DFT results

cinnabar-type HgSe, lithium-for-mercury substitution (Li_Hg), in the growth environment that most promotes this defect by r2SCAN+rVV10 with HSE06 band edges (remark: further charges may be stable) => E_f(q = +1, EF = E_VBM) 0.44 eV, E_f(q = -1, EF = E_VBM) 1.03 eV
ordered In₀.₅Al₀.₅P in P4̄m2, missing phosphorus atom (v_P), in the growth environment that most promotes this defect by r2SCAN with HSE06 band edges => E_f(q = +3, EF = E_VBM) 1.26 eV, E_f(q = +2, EF = E_VBM) 1.48 eV, E_f(q = +1, EF = E_VBM) 1.34 eV, E_f(q = 0, EF = E_VBM) 2.82 eV, E_f(q = -1, EF = E_VBM) 4.66 eV, E_f(q = -2, EF = E_VBM) 6.81 eV
K₃BAs₂ in C2/c, hydrogen interstitial (Hᵢ), in the growth environment that most promotes this defect by r2SCAN+rVV10 with HSE06 band edges => E_f(q = +1, EF = E_VBM) 0.87 eV, E_f(q = 0, EF = E_VBM) 1.41 eV, E_f(q = -1, EF = E_VBM) 2.29 eV
Mg₅CdO₆ in C2/m, magnesium self-interstitial (Mgᵢ), in the growth environment that most promotes this defect by r2SCAN with HSE06 band edges (remark: further charges may be stable) => E_f(q = +2, EF = E_VBM) 1.97 eV
Ba₃Te₂O₉ in P6₃/mmc, carbon-for-oxygen substitution (C_O), Wyckoff position 6h (0.86, 0.71, 0.25), at the chemical potential limit most favourable to the defect by r2SCAN with HSE06 band edges => E_f(q = +2, EF = E_VBM) -0.13 eV, E_f(q = +1, EF = E_VBM) 3.14 eV
Cu₂HgSiSe₂S₂ in Fmm2, nitrogen-for-sulfur substitution (N_S), in the growth environment that most promotes this defect by r2SCAN with HSE06 band edges => E_f(q = 0, EF = E_VBM) 3.48 eV, E_f(q = -1, EF = E_VBM) 3.52 eV
orthorhombic CaTiO₃ in Pnma, missing titanium atom (v_Ti), in the growth environment that most promotes this defect by r2SCAN with HSE06 band edges (remark: By its imaginary polar vibration the perfect crystal would distort at 0 K, and these numbers are for the undistorted form) => E_f(q = +2, EF = E_VBM) 3.06 eV, E_f(q = +1, EF = E_VBM) 4.29 eV, E_f(q = 0, EF = E_VBM) 5.57 eV, E_f(q = -1, EF = E_VBM) 7.49 eV, E_f(q = -2, EF = E_VBM) 9.44 eV, E_f(q = -4, EF = E_VBM) 11.45 eV
Cs3LiTi7O16 in P1, Li vacancy, in the growth that favours it most by r2SCAN with HSE06 band edges (remark: further charges may be stable) => E_f(q = +3, EF = E_VBM) -0.24 eV, E_f(q = +2, EF = E_VBM) 0.67 eV, E_f(q = +1, EF = E_VBM) 1.77 eV, E_f(q = 0, EF = E_VBM) 2.05 eV, E_f(q = -1, EF = E_VBM) 3.06 eV